PBEsol on HSE06 geometries predicts that Sn incorporated on the Si sublattice adjacent to an O monovacancy in α-quartz SiO2 (charge +1, spin 1/2, about C1 symmetry, nucleus: O with 1 Si at 1.60 Å and 1 Sn at 1.95 Å, 1.95 Å from the atom with the most spin) (remark: this charge is never the stable one) has a ¹⁷O hyperfine coupling (A_xx + A_yy + A_zz)/3 of -18.5 MHz, a uniaxial hyperfine constant b of the oxygen-17 nucleus (A∥ = a + 2b) of -22.5 MHz, a quadrupolar coupling constant χ of oxygen-17 of -5.16 MHz and a spin density integrated over the atom's Voronoi cell of 0.133 electrons.
ωB97X-D3(BJ) gives gaseous BBr3(py)⁺ (doublet, cation of: tribromo(pyridine)boron) a distance from the B centre to the nearest ligand Br atom of 1.920 Å, a longest centre–ligand distance r_max(B–Br) of 2.044 Å, an interatomic distance d(B-N) of 1.559 Å, a minimum Br-B-Br angle of 85 degrees, a maximum bond angle θ(Br-B-Br) of 114 degrees and a smallest Br–B–N bond angle of 111 degrees.
HSE06 predicts that Hg on Zr's site in monoclinic ZrO2 (P21/c) (net spin 1 μB at charge +1 and 0 μB at charge 0, in a metastable form at charge +1) (remark: the host also self-traps holes; from an extrapolated curve; such barriers missed their lab check, and real ones can be far lower) has a ΔE_b for hole capture, q = 0 (classical, from potential energy curves along the configuration coordinate) of 0.00 eV.
r2SCAN on r2SCAN+rVV10 geometries gives a C atom (in CH3; bonded to 3 H, and to Si of the surface) of reacted AlMeCl2 (split into AlCl2 (on Si) and CH3 (on Si)) on clean Si(100)-p(2×2) with buckled dimers (surface coverage 0.85 nm⁻²) (remark: other products may be lower) a Bader effective charge of carbon in the ground state of -0.62 e, a Bader charge on C in the core-hole state, including the charge of the hole of -1.40 e and a core-hole-induced increase in the adsorbate's Bader electron count (overestimates CT) of 0.25.
r2SCAN+rVV10 gives monoclinic (P21/c) ZrO2 with Al on 12.5% of the cation sites and Nb on 12.5% of the cation sites (stress-free, one quasi-random Zr24Al4Nb4O64 cell) (remark: not checked against measurements) a B_H of 191 GPa and a G_VRH of 82 GPa.
HSE06 on r2SCAN+rVV10 geometries gives La–Ge co-doped polar o-phase ZrO2 (Pca2_1) with La on 12.5% and Ge on 6.25% of cation sites, compensated by vacancies on 3.12% of O sites (fully relaxed, one Zr26La4Ge2O62 SQS, uniform shift-across (SA) switching path through Pbcm, O passing through the cation planes) (remark: the polar phase is strongly distorted; a more distorted form of the stress-free polar phase is lower; includes an atom's hop to another site) a theoretical band gap (at the transition state) of 4.73 eV.
optB88-vdW//rev-vdW-DF2 gives the reaction Al(CH3)2F* → Al(CH3)2* + F* on W(110) (remark: the same calculation in rev-vdW-DF2 missed its lab check; a bond is so stretched that an adsorbate may be little more than its pieces) a forward barrier E_a,fwd, referenced to the adsorbed reactant of 0.57 eV.
a collision-limit estimate on CCSD(T)//PBE0-D3(BJ) gives the gas-phase reaction WO → W + O (remark: not checked against measurements; spin-orbit coupling is treated only roughly; a ground state's spin is unsure) a log10 of the upper limit to the high-pressure-limit rate constant (s⁻¹) at 200 °C of -62.1, a log10 of the upper limit to the high-pressure-limit rate constant (s⁻¹) at 300 °C of -48.5 and a log10 of the upper limit to the high-pressure-limit rate constant (s⁻¹) at 400 °C of -38.9.
harmonic transition-state theory on r2SCAN+rVV10//rev-vdW-DF2 gives the reaction Ir(C2H4)2* → Ir(C2H4)* + C2H4* on Si-terminated IrSi(011) (axes b < a < c) (remark: the same calculation in rev-vdW-DF2 missed its lab check on barriers; only an estimate, as no saddle converged) a log₁₀ of the forward rate constant k_f (s⁻¹) at 200 °C of 0.2, a log₁₀ of the forward rate constant k_f (s⁻¹) at 300 °C of 2.8, a log₁₀ of the forward rate constant k_f (s⁻¹) at 400 °C of 4.7 and a log10(k_rev/s⁻¹) at 300 °C, per site at unit coverages of 4.2.
transition-state theory on rev-vdW-DF2//r2SCAN+rVV10 (no better than guessing on published processes) predicts that the initial uptake of HfCl4 after the inhibitor diethyl sulfide (100 Pa; a layer with a one-molecule gap in each cell wherever it stays) on clean (0001) surface of ruthenium in comparison with amorphous HfO2 bearing 6.7 OH per square nanometer (at 10 Pa precursor) (remark: this method missed its lab check on sticking probabilities; first steps on ideal surfaces, not a film's selectivity; one patch of a glass that a learned potential made; this approach missed its lab check on selectivity; uptake on HfO2 may be too high; uptake on Ru(0001) is rough) has a log10 of the Ru(0001)/HfO2 uptake rate ratio at 150 °C of 0.0, a log10 of the Ru(0001)/HfO2 uptake rate ratio at 250 °C of 0.0 and a log10 of the Ru(0001)/HfO2 uptake rate ratio at 350 °C of 0.0.
r2SCAN with semicore states predicts that an O atom (bonded to 3 Ga at 1.83 to 2.05 Å) in amorphous In-Ga-O with In:Ga = 1:5 (quenched sample no. 2, free of defects) (remark: such values missed their lab check; a learned potential made the glass) has a C_Q (e²qQ/h) of ¹⁷O of 5.68 MHz.
r2SCAN ΔSCF predicts that O incorporated on the C sublattice adjacent to O incorporated on the C sublattice in 4H-SiC (4H polytype, charge 0, on the C site with 4 Si at 1.88 to 1.90 Å, atom: Si with 1 O at 1.67 Å, 2 C at 1.87 to 1.89 Å and 1 Si at 2.33 Å, 1.6 Å from the defect) (remark: such values missed their lab check; the frozen core may make Si's shifts 10 to 20% too large) has a Si 2p XPS chemical shift vs. the equivalent site in the defect-free crystal of -0.41 eV, a Si 2p BE shift referenced to the mean over Si sites in the pristine host of -0.43 eV, a Si 2p BE shift due to initial-state effects, relative to the same lattice site in the pristine bulk of -0.21 eV and a final-state relaxation contribution to the Si 2p BE shift from the perfect-lattice value at the same site of -0.20 eV.
r2SCAN gives As incorporated on the Pb sublattice in tetragonal perovskite PbTiO3 a r_min(As–O), charge state q = +1 of 1.94 Å, a magnitude of the As displacement from its lattice site for defect charge +1 of 0.65 Å, a r_min(As–O), charge state q = 0 of 1.94 Å and a magnitude of the As displacement from its lattice site for defect charge 0 of 0.65 Å.
DD-PBE0 on HSE06 geometries gives interstitial H in zinc blende SiGe (an ordered alloy, charge 0, spin 1/2, about C3v symmetry, nucleus: Si with 1 H at 1.58 Å and 4 Ge at 2.39 to 2.75 Å, 2.75 Å from the atom with the most spin) (remark: this charge is never the stable one; probably depends on the cell's size; sensitive to the k-mesh; rough, as it's sensitive to the k-mesh; the isotropic part lacks core polarization) an isotropic ²⁹Si hyperfine parameter A_iso of -5.20 MHz and a silicon-29 dipolar hyperfine coupling constant (A∥ − A_iso)/2 of 0.30 MHz.
rev-vdW-DF2 predicts that cyclo[CH(CH2CH3)CH2CH2CH2CH2] on Ru/Si-terminated RuSi(110) in the CsCl structure type has a change in zero-point vibrational energy (ZPVE) upon adsorption of -0.06 eV, a net Bader charge of the adsorbate of -0.01 e, an adsorption-induced work function shift Δφ for a surface area of 0.97 nm² per adsorbate of -0.79 eV and an upper end of the adsorbate's harmonic vibrational spectrum of 3011 cm^-1.
DD-r2SCAN predicts that Hf incorporated on the In sublattice adjacent to an O monovacancy in monoclinic InGaZnO4 (P2/m, no. 10) (cation-ordered model, In site with 6 nearest-neighbour O averaging 2.19 Å, O site with 1 Ga and 3 In nearest neighbours averaging 2.15 Å, net spin moment 1 μB for charge +2 and 0 μB for charge +1, metastable structure for charge +1) (remark: one charge is never the lowest (negative U); the pair isn't bound at some charges) has a (+2/+1) level relative to the valence band maximum of 3.22 eV and a (+2/+1) level's depth below the conduction band minimum of 0.86 eV.